ωB97M-V//r2SCAN+rVV10 predicts that the etch step (*O)2SiF2 + HF(g) + NH3(g) → (*O)SiF3 + *OH + NH3(g) (HF breaking the Si-O back bond, with NH3 as the proton's relay) on amorphous SiO2 with 4.1 OH per nm² (at a site where one Si atom starts bonded to F at 1.58, F at 1.58, O at 1.59, O at 1.61 Å, 1.45 nm² cell) (remark: r2SCAN+rVV10 missed its lab check on barriers; a barrierless path may exist; a higher saddle may lie on the way; one patch of a glass that a learned potential made; one site of one small amorphous model; the product is barely a minimum; the reference surface relaxed to a lower form; the saddle covers only a later part of the step; the saddle covers only part of the step; the surface is metastable, as it has a lower form) has an energy barrier of the back reaction from the adsorbed products of 0.06 eV.
hybrid DFT (HSE06) gives near-interface V_N, SiO2 on the polar faces of Al0.25Ga0.75N (3.9 Å into the Al0.25Ga0.75N from interface 1, the metal face, (0001), of Al0.25Ga0.75N against SiO2, total charge +1, reaction: the N vacancy + H2 → 2 H on its cations) (remark: one path at one site in one model; the H2 is bound to the site; an end point may not be fully relaxed; more than one step, with one saddle converged; the path dips below its end; not checked against measurements) a reverse energy barrier of 1.66 eV.
rev-vdW-DF2//r2SCAN+rVV10 predicts that the reaction SiH3(NiPr2) → SiH3* + NiPr2* (dissociative adsorption) on Ta(110) surface, no adsorbates or surface termination groups (1.23 nm² surface cell) (remark: r2SCAN+rVV10 missed its lab check on barriers; a barrierless path may exist; a lower path may exist; other bonds change too) has a barrier for the reverse reaction of 1.44 eV.
rev-vdW-DF2//r2SCAN+rVV10 predicts that the etch step *Sn + *OH + HBr(g) → *Sn-Br + H2O(g) (HBr turning OH into H2O) on hydroxylated rutile SnO2(110), with 4.7 terminal OH and 4.7 bridging OH per nm² (1.29 nm² surface cell) (remark: not checked against measurements; a higher saddle may lie on the way; a lower path may exist; sensitive to the slab's thickness; the saddle covers only a later part of the step; the saddle covers only part of the step) has an energy barrier for the back reaction from the adsorbed product complex of 0.77 eV.
RPBE predicts that the •Si≡O3 defect near the interface of SiO2 on Si-strained Si0.5Ge0.5(001) (3.6 Å into the amorphous SiO2 from interface 2, total charge 0, reaction: Si-H + HF → Si-F + H2) (remark: one path at one site in one model; not checked against measurements) has a reverse energy barrier of 2.67 eV.
HISS predicts that near-interface oxygen vacancy in a-Hf0.5Zr0.5O2/a-SiO2 (1.9 Å into the amorphous Hf0.5Zr0.5O2 from interface 1, total charge +1, reaction: H in the O vacancy → the vacancy + H on a nearby anion) (remark: one path at one site in one model; the products have a lower arrangement; not checked against measurements) has a reverse energy barrier of 0.58 eV and a reaction energy ΔE_r (E_FS − E_IS) of 2.47 eV.
RPBE predicts that a near-interface O vacancy in the nitrided SiO2/4H-SiC system on the polar (0001) and (000-1) faces (0.6 Å into the amorphous SiO2 from interface 2, the C face, (000-1), of 4H-SiC against nitrided SiO2, total charge 0, reaction: Si-C + H2 → Si-H + H-C) (remark: one path at one site in one model; may include a change elsewhere in the stack; not checked against measurements) has a reverse energy barrier of 2.22 eV.
HISS predicts that a Si dangling bond (backed by three Si, a centre of the Pb family) near the interface of SiO2 on Si0.75Ge0.25(110) with the in-plane lattice parameter of the Si0.75Ge0.25 fixed to that of Si (0.9 Å into the Si0.75Ge0.25 from interface 1, total charge 0, reaction: Si• + H2S → Si-SH + H) (remark: one path at one site in one model; the bonds that change differ from those named; the released atom ends up bonded, not free; the products have a lower arrangement; not checked against measurements) has a reverse energy barrier of 0.66 eV.
r2SCAN+rVV10 predicts that the reaction Ga(CH3)3(g) → Ga(CH3)2* + CH3* (dissociative adsorption) at two atoms of one trimer (bare As and bare As) on (2×2) reconstruction of clean InAs(111)B (1.92 nm² surface cell) (remark: this method missed its lab check on barriers; other bonds change too) has a barrier for the reverse reaction of 0.65 eV.
DFT (r2SCAN) gives a Si dangling bond back-bonded to two O and one Ge near the SiO2/Ge(001) interface (1.1 Å into the amorphous SiO2 from interface 2, total charge +1, reaction: Si-H → bare Si + H in a nearby bond) (remark: one path at one site in one model; a route with other bond changes is lower; the climb out of an intermediate well exceeds this barrier; more than one step, with one saddle converged; the same calculation in HSE06 missed its lab check) a reverse energy barrier of 0.26 eV.
rev-vdW-DF2//r2SCAN+rVV10 gives the reaction O-H* + Ti(NMe2)4 → O-Ti(NMe2)3* + HNMe2 (first ligand exchange) on AlN(10-10), with one OH on each top Al and one H on each top N (0.93 nm² cell) (remark: r2SCAN+rVV10 missed its lab check on barriers; a lower path may exist; other bonds change too) a reverse barrier height with respect to the products in their adsorbed state of 0.49 eV.
hybrid DFT (HSE06) gives a dangling bond of Si3≡Si• type near the Si(001)/HfO2 interface (0.7 Å into the Si from interface 2, the lower (001) face of Si against HfO2, total charge 0, reaction: Si-H + NH3 → Si-NH2 + H2) (remark: one path at one site in one model; an end point may not be fully relaxed; more than one step, with one saddle converged; the products have a lower arrangement; not checked against measurements) a reverse energy barrier of 1.17 eV.